DFT results

When a neutral Ba vacancy (V_Ba) in BaPtP (space group P2_13, cubic) (supercell size: 24 atoms) is calculated with DFT (r2SCAN), the D(E) averaged from about 0.4 eV below to about 0.4 eV above EF is 0.368 states/eV per atom. When neutral C at an interstitial site (C_i) in TaMo3N4 (space group P-3m1, trigonal) (supercell size: 32 atoms) is calculated with DFT (PBE), the largest displacement of a host atom is 0.795 Å. We ran rev-vdW-DF2 on molybdomenite (lead(II) selenite) and found that its formation energy is -1.2 eV per atom. In the lab, it shows a formation enthalpy of -537.6 kJ/mol, or -1.114 eV/atom (monoclinic, 298 K). We ran DFT-LDA on Ni2GeO4 (nickel orthogermanate) (space group Fd-3m, cubic) and found that its calculated electronic band gap is 0.4 eV. We ran PET-OMat-S (machine-learned potential) on a neutral Sb-on-Bi antisite (site 2 of 3) in a sheet of Bi3SbTe6 (20-atom cell, from the pure elements) and found that its defect formation energy is 0.2 eV. We ran DFT (PBE) on SnSe2 (stannic selenide) (space group Fd-3m, cubic) (remark: doubtful: it includes the strain energy of another functional's geometry) and found that its formation energy is -0.3 eV per atom. In the lab, SnSe2 (P-3m1) shows a formation enthalpy of -124.7 kJ/mol (298 K). We ran rVV10 on the (100) surface of CoB (cobalt monoboride) (space group Pnma, orthorhombic) (5.1 Å thin film) and found that its calculated electronic band gap is 0.0 eV. Experiment gives bulk CoB (Pnma) a band gap of 0 eV (a metal, no gap). We ran DFT-LDA on rock salt niobium(IV) carbide and found that its D(E) averaged from about 0.2 eV below to about 0.2 eV above EF is 0.357 states/eV per atom and its mean magnitude of the group velocity on the Fermi surface is 8.241 10⁵ m/s. When the (110) surface of YPtSb (space group F-43m) (13.8 Å film) is calculated with LDA (VWN) (remark: doubtful: it includes the strain energy of another functional's geometry), the surface energy γ is 1.4 J m⁻². When the (111) surface of Cs2SeBr6 (cesium hexabromoselenate(IV)) (space group Fm-3m, cubic) (18.5 Å thin film) is calculated with DFT (PBEsol), the calculated minimum direct band gap is 1.855 eV. We ran PET-OMat-S (machine-learned potential) on the In2GaN3(11-20) surface (space group P3m1, trigonal) (5.1 Å thin film) and found that its surface energy γ is 1.3 J m⁻². When osbornite (titanium(III) nitride) is calculated with DFT-LDA, the D(E) averaged from about 0.2 eV below to about 0.2 eV above EF is 0.387 states/eV per atom and the mean magnitude of the group velocity on the Fermi surface is 7.545 10⁵ m/s. When Na4MnFeCl8 (space group P2/m) is calculated with MACE-MPA-0 (machine-learned potential), the formation energy is -1.5 eV per atom. We ran PBE+D3(BJ) on As substituting for S (next to 3 Zr) in ZrMoS4 (space group P-6m2) (1 in 16) and found that its substitution energy E_sub is 2.5 eV. We ran DFT (r2SCAN) on Ni2Pd2Pt2Si3 (space group Amm2, orthorhombic) and found that its average volume per atom is 13 Å3/atom. We ran DFT-LDA on a neutral Si vacancy (next to 4 Co) in Co2NiSi6 (space group P-3m1) (36-atom cell, from the pure elements) and found that its defect formation energy is 2.8 eV.